Computed values

Q: What does r2SCAN give for the (130) face of AgAuCdLa$_2$ (Cmmm)?
A: The work function is 3.05 eV.